First-principles data

SrSnO₃ [R3̄c, no. 167] by r2SCAN meta-GGA -> density 6.37 g/cm³, ΔE vs. competing phases -35 meV per atom, cohesive energy 5.19 eV/atom [experiment: SrSnO3 (orthorhombic, Pnma): density 6.56 g/cm³ (powder, X-ray density)]
LiBaGe2 [Pnma] by r2SCAN+rVV10 -> density 4.75 g/cm³, ΔE vs. competing phases -28 meV per atom, cohesive energy 3.62 eV/atom, DOS(EF) 0.22 per eV per atom
dolomite-type BaTi(BO3)2 [R-3] by r2SCAN+rVV10 -> density 4.24 g/cm³, ΔE vs. competing phases 8 meV per atom, cohesive energy 6.78 eV/atom
half-Heusler MgCuBi by r2SCAN meta-GGA -> density 7.66 g/cm³, ΔE vs. competing phases 29 meV per atom, cohesive energy 2.78 eV/atom, DOS(EF) 0.15 per eV per atom
BaMg₃Al₂ [P6/mmm, no. 191] by DFT (PBEsol) -> density 2.85 g/cm³, DOS(EF) 0.55 per eV per atom
BaIn₄Te [Cmcm, no. 63] by r2SCAN+rVV10 -> density 6.36 g/cm³, cohesive energy 3.21 eV/atom, DOS(EF) 0.31 per eV per atom
Li₂Si₅O₁₁ [C2, no. 5] by r2SCAN+rVV10 -> density 2.28 g/cm³, cohesive energy 6.19 eV/atom
BaIr2 [Fd-3m] by r2SCAN+rVV10 -> density 14.40 g/cm³, ΔE vs. competing phases 186 meV per atom, cohesive energy 5.92 eV/atom, DOS(EF) 0.71 per eV per atom
Ra₂ScAsO₆ [Fm3̄m, no. 225] by r2SCAN meta-GGA -> density 8.25 g/cm³, ΔE vs. competing phases 150 meV per atom, cohesive energy 5.37 eV/atom
Ta₃Ge [I4̄, no. 82] by r2SCAN+rVV10 -> density 14.91 g/cm³, ΔE vs. competing phases 19 meV per atom, cohesive energy 7.59 eV/atom, DOS(EF) 0.61 per eV per atom [experiment: density 14.83 g/cm³ (Fe3P type, X-ray density, X-ray powder diffraction)]
SnBH₃S [P3m1, no. 156] by r2SCAN+rVV10 -> density 3.23 g/cm³, ΔE vs. competing phases 135 meV per atom, cohesive energy 3.40 eV/atom
NbP3O10 [P1] by r2SCAN meta-GGA -> density 2.60 g/cm³, ΔE vs. competing phases 77 meV per atom, cohesive energy 5.55 eV/atom
LaPd₂Pt [P4/mmm, no. 123] by r2SCAN meta-GGA -> density 12.19 g/cm³, ΔE vs. competing phases 33 meV per atom, cohesive energy 5.32 eV/atom, DOS(EF) 0.26 per eV per atom
LiZnPS4 [I-4] by optB86b-vdW -> density 2.62 g/cm³, ΔE vs. competing phases 3 meV per atom
Ba3Ge2O4Te3 [R3m] by r2SCAN meta-GGA -> density 5.24 g/cm³, ΔE vs. competing phases -19 meV per atom, cohesive energy 4.69 eV/atom [experiment: density 5.366 g/cm³ (trigonal, calculated from lattice parameters, X-ray)]
ThPtP [P6̄m2, no. 187] by DFT (PBEsol) -> density 12.80 g/cm³, DOS(EF) 0.66 per eV per atom